Simulation summary

amorphous SiO2 surface bearing 4.1 OH groups per nm², tricarbonyl(trimethylenemethane)ruthenium adsorbed on a full inhibitor layer of trimethoxy(phenyl)silane (bound by SiPh(OMe)3 + H* → SiC8H11O2* + CH4O; 2.1 per nm²), less one molecule per cell,, supercell area 1.45 nm², p_gas = 10 Pa | transition-state theory on rev-vdW-DF2//r²SCAN+rVV10 (remark: not checked against measurements; one patch of a glass that a learned potential made; the reference layer relaxed to a lower form; the slab has a lower form; with estimated vibrations) | common logarithm of the fraction of sites occupied by the intact molecule at equilibrium at 250 °C, disregarding reactions -7.9
bare W(110), tetrakis(dimethylamido)hafnium adsorbed on a full inhibitor layer of trichloro(propyl)silane (bound by Si(nPr)Cl3 → SiC3H7* + 3 Cl*; 1.3 per nm²), less one molecule per cell,, 1.48 nm² cell, gas at 10 Pa | transition-state theory on optB88-vdW//r²SCAN+rVV10 (remark: not checked against measurements; the inhibitors move aside, over an unknown barrier; with estimated vibrations) | common logarithm of the fraction of sites occupied by the intact molecule at equilibrium at 250 °C, disregarding reactions 0.0
amorphous HfO2 surface bearing 6.7 OH groups per nm², H2O adsorbed on a full inhibitor layer of ethanol (bound by EtOH + OH* → C2H5O* + H2O; 5.9 per nm²), supercell area 1.19 nm², p_gas = 10 Pa | transition-state theory on HSE06-D3(BJ)//r²SCAN+rVV10 (remark: r2SCAN+rVV10 missed its lab check on layers' densities and losses; one patch of a glass that a learned potential made; the reference surface relaxed to a lower form) | common logarithm of the fraction of sites occupied by the intact molecule at equilibrium at 250 °C, disregarding reactions -3.4
a-Si3N4 with 4.3 NH2/nm² and 4.3 NH/nm², tetrakis(dimethylamido)titanium adsorbed on a full inhibitor layer of acetylacetone (enol) (bound by Hacac + NH2* → C5H7O2* + NH3; 3.4 per nm²), supercell area 1.16 nm², p_gas = 10 Pa | transition-state theory on ωB97M-V//r²SCAN+rVV10 (remark: not checked against measurements; one patch of a glass that a learned potential made; the slab has a lower form; with estimated vibrations) | common logarithm of the fraction of sites occupied by the intact molecule at equilibrium at 250 °C, disregarding reactions -7.8
hydroxylated monoclinic ZrO2(-111), with 4.5 bridging OH per nm², bis(ethylcyclopentadienyl)ruthenium adsorbed on a full inhibitor layer of bis(dimethylamino)dimethylsilane (bound by SiMe2(NMe2)2 + H* → SiC4H12N* + C2H7N; 2.3 per nm²), 1.33 nm² cell, gas at 10 Pa | transition-state theory on HSE06-D3(BJ)//r²SCAN+rVV10 (remark: not checked against measurements; the reference layer relaxed to a lower form; with estimated vibrations) | common logarithm of the fraction of sites occupied by the intact molecule at equilibrium at 250 °C, disregarding reactions -8.9
TiN(100) (clean surface), MoO2Cl2 adsorbed on a full inhibitor layer of 3-hexyne (bound by hexyne → C6H9* + ½ H2; 2.8 per nm²), less one molecule per cell,, supercell area 1.78 nm², p_gas = 10 Pa | transition-state theory on optB88-vdW//r²SCAN+rVV10 (remark: not checked against measurements; its electronic state is in doubt; with estimated vibrations) | common logarithm of the fraction of sites occupied by the intact molecule at equilibrium at 400 °C, disregarding reactions 0.0
clean ruthenium (0001) surface, (2,4-dimethylpentadienyl)(ethylcyclopentadienyl)ruthenium adsorbed on a full inhibitor layer of 3-hexyne (bound by hexyne → C6H9* + ½ H2; 3.2 per nm²), supercell area 1.57 nm², p_gas = 10 Pa | transition-state theory on r²SCAN+rVV10 (remark: not checked against measurements; with estimated vibrations) | common logarithm of the fraction of sites occupied by the intact molecule at equilibrium at 250 °C, disregarding reactions -9.0
Mo native oxide, modeled as a-MoO3 with 4.1 OH/nm², MoCl5 adsorbed on a full inhibitor layer of 3-hexyne (bound by hexyne + H* → C6H11*; 2.7 per nm²), supercell area 1.46 nm², p_gas = 10 Pa | transition-state theory on HSE06-D3(BJ)//r²SCAN+rVV10 (remark: not checked against measurements; one patch of a glass that a learned potential made; with estimated vibrations) | common logarithm of the fraction of sites occupied by the intact molecule at equilibrium at 400 °C, disregarding reactions -9.8
amorphous Al2O3 with 7.2 OH per nm², isopropoxodimethylaluminium adsorbed on a full inhibitor layer of acetylacetone (enol) (bound by Hacac + OH* → C5H7O2* + H2O; 3.6 per nm²), 1.11 nm² cell, gas at 10 Pa | transition-state theory on optB88-vdW//r²SCAN+rVV10 (remark: not checked against measurements; one patch of a glass that a learned potential made; the slab has a lower form; with estimated vibrations) | common logarithm of the fraction of sites occupied by the intact molecule at equilibrium at 250 °C, disregarding reactions -0.9
clean copper (111) surface, HfCl4 adsorbed on a full inhibitor layer of HCOOH (bound by HCOOH → CHO2* + ½ H2; 6.7 per nm²), less one molecule per cell,, supercell area 1.48 nm², p_gas = 10 Pa | transition-state theory on rev-vdW-DF2//r²SCAN+rVV10 (remark: not checked against measurements; with estimated vibrations) | common logarithm of the fraction of sites occupied by the intact molecule at equilibrium at 250 °C, disregarding reactions 0.0
bare tetragonal W2N(001), of the β-Mo2N type, H2 adsorbed, 1.46 nm² cell, gas at 10 Pa | transition-state theory on rev-vdW-DF2//r²SCAN+rVV10 (remark: not checked against measurements; its electronic state is in doubt; the adsorbed molecule has a nearly broken bond; the slab has a lower form) | common logarithm of the fraction of sites occupied by the intact molecule at equilibrium at 250 °C, disregarding reactions -4.6